Simulation summary

Q: What does LAK with a full core hole on r2SCAN geometries give for an O atom (neighbours Ga at 1.86 Å (which has 4 O), In at 2.12 Å (6 O), In at 2.30 Å (6 O), Zn at 2.39 Å (5 O)) in amorphous In-Ga-Zn oxide (In:Ga:Zn = 2:3:1) (defect-free, quenched sample 4, 1 eV broadening, energy scale calibrated to ZnO's measured peak) (remark: such values missed their lab check; a learned potential made the glass)?
A: The photon energy at which the O K-edge absorption cross section first reaches 0.25 Mb is 531.98 eV, the E_centroid (O K-edge XAS, 528–548 eV) is 538.32 eV, the O K-edge NEXAFS peak position (1st of 4) is 533.3 eV, the E_peak (O K-edge XAS, 2nd of 4 peaks) is 535.4 eV, the photon energy at the 3rd of 4 O K-edge absorption maxima is 538.0 eV and the E_peak (O K-edge XAS, peak 4 of 4) is 543.8 eV.

Q: What does r2SCAN with half a core hole give for an O atom (neighbours Zn at 1.90 Å (which has 4 O), In at 2.10 Å (5 O), In at 2.15 Å (6 O)) in a-In-Zn-O (cation ratio In:Zn = 2:1) (non-defective cell, melt-quench realization 2, spectrum broadened by 1 eV, photon energies calibrated using the experimental ZnO peak) (remark: such values missed their lab check; a learned potential made the glass)?
A: The photon energy at which the O K-edge absorption cross section first reaches 0.25 Mb is 531.23 eV, the E_centroid (O K-edge XAS, 528–548 eV) is 538.08 eV, the O K-edge NEXAFS peak position (1st of 2) is 534.0 eV and the E_peak (O K-edge XAS, 2nd of 2 peaks) is 537.6 eV.

Q: What does r2SCAN with half a core hole give for an O atom (neighbours Zn at 1.97 Å (which has 4 O), In at 2.09 Å (5 O), In at 2.17 Å (6 O), In at 2.28 Å (5 O)) in a-In-Zn-O (cation ratio In:Zn = 1:2) (non-defective cell, melt-quench realization 6, spectrum broadened by 1 eV, photon energies calibrated using the experimental ZnO peak) (remark: such values missed their lab check; a learned potential made the glass)?
A: The photon energy at which the O K-edge absorption cross section first reaches 0.25 Mb is 531.39 eV, the E_centroid (O K-edge XAS, 528–548 eV) is 538.71 eV, the O K-edge NEXAFS peak position (1st of 2) is 533.2 eV and the E_peak (O K-edge XAS, 2nd of 2 peaks) is 537.8 eV.

Q: What does r2SCAN with a full core hole give for an O atom (neighbours Zn at 1.93 Å (which has 4 O), In at 2.12 Å (6 O), In at 2.15 Å (6 O), Zn at 2.16 Å (5 O)) in a-In-Zn-O (cation ratio In:Zn = 5:1) (non-defective cell, melt-quench realization 7, spectrum broadened by 1 eV, photon energies calibrated using the experimental ZnO peak) (remark: such values missed their lab check; a learned potential made the glass)?
A: The photon energy at which the O K-edge absorption cross section first reaches 0.25 Mb is 531.81 eV, the E_centroid (O K-edge XAS, 528–548 eV) is 538.51 eV, the O K-edge NEXAFS peak position (1st of 3) is 533.6 eV, the E_peak (O K-edge XAS, 2nd of 3 peaks) is 536.8 eV and the photon energy at the 3rd of 3 O K-edge absorption maxima is 539.5 eV.

Task: estimate the r2SCAN with a full core hole result for an O atom (of a hydroxyl; neighbours Zn at 2.03 Å (which has 4 O), Zn at 2.05 Å (4 O), In at 2.47 Å (6 O); H at 0.968 Å; 0.97 Å from the defect) at interstitial H (charge +1; as a hydroxyl; nearest metals Zn at 2.5 Å, Zn at 2.5 Å, In at 2.8 Å, Zn at 3.4 Å and In at 3.5 Å) in amorphous InGaZnO4 of low density (5.53 g/cm³) (1 eV broadening, energy scale calibrated to ZnO's measured peak) (remark: such values missed their lab check; a learned potential made the glass).
Answer: photon energy at which the O K-edge absorption cross section first reaches 0.25 Mb 532.96 eV, E_centroid (O K-edge XAS, 528–548 eV) 538.89 eV, O K-edge NEXAFS peak position (1st of 3) 535.3 eV, E_peak (O K-edge XAS, 2nd of 3 peaks) 539.1 eV and photon energy at the 3rd of 3 O K-edge absorption maxima 545.4 eV

Q: What does r2SCAN with half a core hole give for the mean spectrum of 8 random O atoms in amorphous Ga-Zn oxide (Ga:Zn = 5:1) (defect-free, quenched sample 5, 1 eV broadening, energy scale calibrated to ZnO's measured peak) (remark: such values missed their lab check; a learned potential made the glass)?
A: The photon energy at which the O K-edge absorption cross section first reaches 0.25 Mb is 532.77 eV, the E_centroid (O K-edge XAS, 528–548 eV) is 539.28 eV and the photon energy hν of the single maximum in the O K-edge photoabsorption cross-section is 536.9 eV.

Task: estimate the r2SCAN with a full core hole result for an O atom (neighbours Ga at 1.88 Å (which has 4 O), Zn at 2.07 Å (4 O), In at 2.10 Å (4 O), Zn at 2.49 Å (5 O); 2.48 Å from the defect) at an O vacancy (charge +2; the missing O was bonded to 1 In, 1 Ga and 2 Zn; nearest metals In at 2.2 Å, Zn at 2.3 Å, Ga at 2.5 Å, Zn at 2.6 Å and In at 3.6 Å) in amorphous InGaZnO_x (In/Ga/Zn molar ratio 3/2/1) (broadening width 1 eV, energies corrected to reproduce the experimental peak in ZnO) (remark: such values missed their lab check; a learned potential made the glass; includes a lasting rearrangement of the glass).
Answer: photon energy at which the O K-edge absorption cross section first reaches 0.25 Mb 532.16 eV, E_centroid (O K-edge XAS, 528–548 eV) 538.11 eV, O K-edge NEXAFS peak position (1st of 2) 533.9 eV and E_peak (O K-edge XAS, 2nd of 2 peaks) 537.4 eV

Task: estimate the LAK with a full core hole on r2SCAN geometries result for an O atom (of a hydroxyl; neighbours Ga at 1.87 Å (which has 4 O), Ga at 2.15 Å (5 O), In at 2.34 Å (6 O); H at 0.995 Å; 1.0 Å from the defect) at interstitial H (charge +1; as a hydroxyl; nearest metals Ga at 2.2 Å, Zn at 2.4 Å, Ga at 2.7 Å, In at 2.8 Å and In at 2.9 Å) in amorphous In-Ga-Zn oxide (In:Ga:Zn = 1:4:1) (1 eV broadening, energy scale calibrated to ZnO's measured peak) (remark: such values missed their lab check; a learned potential made the glass).
Answer: photon energy at which the O K-edge absorption cross section first reaches 0.25 Mb 534.21 eV, E_centroid (O K-edge XAS, 528–548 eV) 539.76 eV, O K-edge NEXAFS peak position (1st of 3) 536.4 eV, E_peak (O K-edge XAS, 2nd of 3 peaks) 541.2 eV and photon energy at the 3rd of 3 O K-edge absorption maxima 544.7 eV

Task: estimate the r2SCAN with half a core hole result for an O atom (neighbours Ga at 2.00 Å (which has 5 O), In at 2.03 Å (5 O), In at 2.22 Å (6 O); 2.71 Å from the defect) at an O vacancy (charge 0; the missing O was bonded to 2 In and 1 Ga; nearest metals In at 1.7 Å, Ga at 1.9 Å, In at 2.4 Å, In at 3.4 Å and In at 3.4 Å) in amorphous In-Ga oxide (In:Ga = 2:1) (1 eV broadening, energy scale calibrated to ZnO's measured peak) (remark: such values missed their lab check; a learned potential made the glass; it may ionize in a larger cell).
Answer: photon energy at which the O K-edge absorption cross section first reaches 0.25 Mb 530.72 eV, E_centroid (O K-edge XAS, 528–548 eV) 538.26 eV, O K-edge NEXAFS peak position (1st of 3) 533.1 eV, E_peak (O K-edge XAS, 2nd of 3 peaks) 538.3 eV and photon energy at the 3rd of 3 O K-edge absorption maxima 544.7 eV

Task: estimate the LAK with a full core hole on r2SCAN geometries result for an O atom (neighbours Ga at 1.84 Å (which has 4 O), Zn at 1.92 Å (5 O), Zn at 2.02 Å (4 O), Zn at 2.18 Å (4 O)) in a-Ga-Zn-O (cation ratio Ga:Zn = 2:1) (non-defective cell, melt-quench realization 6, spectrum broadened by 1 eV, photon energies calibrated using the experimental ZnO peak) (remark: such values missed their lab check; a learned potential made the glass).
Answer: photon energy at which the O K-edge absorption cross section first reaches 0.25 Mb 532.27 eV, E_centroid (O K-edge XAS, 528–548 eV) 538.91 eV, O K-edge NEXAFS peak position (1st of 5) 533.9 eV, E_peak (O K-edge XAS, 2nd of 5 peaks) 536.9 eV, photon energy at the 3rd of 5 O K-edge absorption maxima 538.3 eV and E_peak (O K-edge XAS, peak 4 of 5) 543.0 eV

Q: What does LAK with a full core hole on r2SCAN geometries give for an O atom (neighbours Ga at 1.88 Å (which has 5 O), Ga at 2.02 Å (6 O), In at 2.17 Å (6 O), In at 2.33 Å (6 O); 2.68 Å from the defect) at an O vacancy (charge +2; the missing O was bonded to 1 In and 2 Ga; nearest metals Ga at 2.1 Å, In at 2.1 Å, Ga at 2.2 Å, Ga at 2.6 Å and Ga at 3.4 Å) in a-In-Ga-O (cation ratio In:Ga = 1:2) (broadening width 1 eV, energies corrected to reproduce the experimental peak in ZnO) (remark: such values missed their lab check; a learned potential made the glass; includes a lasting rearrangement of the glass)?
A: The photon energy at which the O K-edge absorption cross section first reaches 0.25 Mb is 532.21 eV, the E_centroid (O K-edge XAS, 528–548 eV) is 538.76 eV, the O K-edge NEXAFS peak position (1st of 4) is 534.9 eV, the E_peak (O K-edge XAS, 2nd of 4 peaks) is 539.6 eV, the photon energy at the 3rd of 4 O K-edge absorption maxima is 541.7 eV and the E_peak (O K-edge XAS, peak 4 of 4) is 546.9 eV.